Calculated properties

Q: What does DFT (r2SCAN) give for Fe3Ga2 in R-3m, #166?
A: The electric field gradient (EFG) Vzz at iron nuclei is -5.10 ×10²¹ V/m² and the electric field gradient asymmetry η at the iron nucleus is 0.31.

Task: estimate the DFT (r2SCAN) result for Ba2Ag3Zn4In in P-4m2, #115.
Answer: ωp 3.94 eV, r.m.s. Fermi speed 4.93 ×10⁵ m/s, ρλ 18.0 ×10⁻¹⁶ Ω m², plasma frequency along the direction where it is lowest 3.09 eV, plasma frequency along the direction where it is highest 4.30 eV and figure of merit ρλ along the optimal transport axis 14.9 ×10⁻¹⁶ Ω m²

Task: estimate the DFT (r2SCAN) result for Ti2V2In in I4/mmm.
Answer: average interband ε₂ between 800 and 2500 nm 30

Q: What does DFT (r2SCAN) give for Sc8RuZn2 in C2/m, #12?
A: The worst-axis resistivity scaling figure of merit ρ0 × λ is 43.6 ×10⁻¹⁶ Ω m² and the transport spin polarization is 13 %.